Calculated properties

## NbNi2 [Immm]
MS1 results
density of electronic states g(E) within roughly 0.2 eV on either side of the Fermi level: 0.696 states/eV per atom
average vF: 3.715 10⁵ m/s

## WC-type ruthenium monoboride
optB88-vdW results
density of electronic states g(E) within roughly 0.2 eV on either side of the Fermi level: 0.291 states/eV per atom
average vF: 6.370 10⁵ m/s

## TcNiPdSe6 [P312]
DFT (LDA) results
remark: doubtful: a missing or small moment may come from starting with too little spin, or none
density of electronic states g(E) within roughly 0.2 eV on either side of the Fermi level: 0.864 states/eV per atom
largest local spin magnetic moment μ_spin: 0.008 Bohr magnetons

## ZrNbV4 [F-43m]
rVV10 results
density of electronic states g(E) within roughly 0.2 eV on either side of the Fermi level: 1.806 states/eV per atom

## CuS [F-43m]
rev-vdW-DF2 results
density of electronic states g(E) within roughly 0.2 eV on either side of the Fermi level: 0.833 states/eV per atom
average vF: 4.866 10⁵ m/s

## TaPt5 [C2/m, #12], +3% (001) biaxial strain, out-of-plane dimension fixed
DFT-HSE06 results
density of electronic states g(E) within roughly 0.2 eV on either side of the Fermi level: 0.470 states/eV per atom
strain energy Es: 47.86 meV/atom
⟨σ∥⟩ (tension positive): 15.22 GPa

## Zr3N2 [R-3m, #166], external pressure of 4.5 GPa
HISS results
remark: doubtful: the average over energy may be far from the value at the Fermi level itself, and can even change the other way
density of electronic states g(E) within roughly 0.2 eV on either side of the Fermi level: 0.242 states/eV per atom

## Ca2Au [Cmce, #64]
DFT-r2SCAN results
density of electronic states g(E) within roughly 0.2 eV on either side of the Fermi level: 0.744 states/eV per atom

## HfIr [P4/mmm, #123]
SCAN results
density of electronic states g(E) within roughly 0.2 eV on either side of the Fermi level: 0.630 states/eV per atom
average vF: 5.693 10⁵ m/s

## Nb3VC2Si2 [Pm, #6]
DFT-HSE06 results
density of electronic states g(E) within roughly 0.2 eV on either side of the Fermi level: 0.373 states/eV per atom

## CoPtSe4 [P2/m], +1.5% uniaxial strain along [010]
r2SCAN+rVV10 results
density of electronic states g(E) within roughly 0.2 eV on either side of the Fermi level: 0.284 states/eV per atom
strain energy Es: 1.874 meV/atom
uniaxial stress σ (positive in tension): 2.116 GPa

## Zr4N3 [R-3m, #166], in the unit cell of Ti4N3
DFT-PBEsol results
density of electronic states g(E) within roughly 0.2 eV on either side of the Fermi level: 0.433 states/eV per atom

## TiCu2Ga [Fm-3m, #225]
DFT-r2SCAN results
density of electronic states g(E) within roughly 0.2 eV on either side of the Fermi level: 0.390 states/eV per atom
average vF: 5.340 10⁵ m/s
isotropically averaged Drude plasma energy: 4.849 eV
directionally averaged resistivity–mean free path product: 11.53 10⁻¹⁶ Ω m²

## ScNiAl [P63/mmc]
SG4 results
density of electronic states g(E) within roughly 0.2 eV on either side of the Fermi level: 0.560 states/eV per atom

## ScPt2Al [P63/mmc]
DFT-PBEsol results
density of electronic states g(E) within roughly 0.2 eV on either side of the Fermi level: 0.604 states/eV per atom
modulus of rigidity (Hill average): 50.32 GPa
E_Hill: 137.1 GPa
second-order elastic constant C11: 234.7 GPa
second-order elastic constant C12: 149.9 GPa
second-order elastic constant C13: 119.3 GPa

## TiMo2TaSi4 [Pmm2, #25]
DFT-HSE06 results
density of electronic states g(E) within roughly 0.2 eV on either side of the Fermi level: 0.320 states/eV per atom

## TaZr2 [I4/mmm, #139]
r2SCAN+SOC results
density of electronic states g(E) within roughly 0.2 eV on either side of the Fermi level: 1.366 states/eV per atom

## InSb [P21/m]
BEEF-vdW results
remark: doubtful
density of electronic states g(E) within roughly 0.2 eV on either side of the Fermi level: 0.458 states/eV per atom

## NbPd6Sb [P4/mmm]
r2SCAN+SOC results
density of electronic states g(E) within roughly 0.2 eV on either side of the Fermi level: 0.554 states/eV per atom

## ordered W0.5Mo0.5Si [P-6m2, #187]
DFT-r2SCAN results
density of electronic states g(E) within roughly 0.2 eV on either side of the Fermi level: 0.324 states/eV per atom
average vF: 4.710 10⁵ m/s
isotropically averaged Drude plasma energy: 3.786 eV
basal-plane Drude plasma energy ħω_p: 3.651 eV
c-axis Drude plasma frequency: 4.043 eV
directionally averaged resistivity–mean free path product: 17.64 10⁻¹⁶ Ω m²

## CrSi2-type tantalum digermanide, +0.75% [0001]/[1-100] shear strain
HSEsol results
density of electronic states g(E) within roughly 0.2 eV on either side of the Fermi level: 0.306 states/eV per atom
strain energy Es: 0.339 meV/atom
shearing stress: 0.923 GPa

## W3MoRh2 [Fmm2]
BEEF-vdW results
density of electronic states g(E) within roughly 0.2 eV on either side of the Fermi level: 0.995 states/eV per atom

## RuMo5Al2 [P-4m2, #115]
rev-vdW-DF2 results
density of electronic states g(E) within roughly 0.2 eV on either side of the Fermi level: 0.586 states/eV per atom

## BaPd2P2 [I4/mmm, #139]
optB88-vdW results
density of electronic states g(E) within roughly 0.2 eV on either side of the Fermi level: 0.694 states/eV per atom

## HfNb2 [P-62m]
WC results
density of electronic states g(E) within roughly 0.2 eV on either side of the Fermi level: 1.495 states/eV per atom

## Cu5ZnSe [P4/mmm, #123]
DFT-r2SCAN results
density of electronic states g(E) within roughly 0.2 eV on either side of the Fermi level: 0.325 states/eV per atom

## BaPtIn5 [P4/mmm, #123]
WC results
density of electronic states g(E) within roughly 0.2 eV on either side of the Fermi level: 0.374 states/eV per atom

## Si3C [R3m, #160], external pressure of 10 GPa
WC results
density of electronic states g(E) within roughly 0.2 eV on either side of the Fermi level: 0.218 states/eV per atom
average vF: 8.529 10⁵ m/s

## Zr2NiIn [P4/mmm, #123]
mBEEF results
remark: doubtful
density of electronic states g(E) within roughly 0.2 eV on either side of the Fermi level: 0.971 states/eV per atom

## AgTeF6 [Fm-3m, #225]
LDA+SOC results
density of electronic states g(E) within roughly 0.2 eV on either side of the Fermi level: 0.166 states/eV per atom

## Zr2Cu2Si2AsP [P4mm, #99]
DFT-HSE06 results
density of electronic states g(E) within roughly 0.2 eV on either side of the Fermi level: 0.107 states/eV per atom
modulus of rigidity (Hill average): 94.49 GPa
E_Hill: 231.1 GPa
second-order elastic constant C11: 274.6 GPa
second-order elastic constant C12: 85.27 GPa
second-order elastic constant C13: 83.53 GPa

## Ga3AlN2As2 [R3m, #160]
DFT-HSE06 results
density of electronic states g(E) within roughly 0.2 eV on either side of the Fermi level: 0.084 states/eV per atom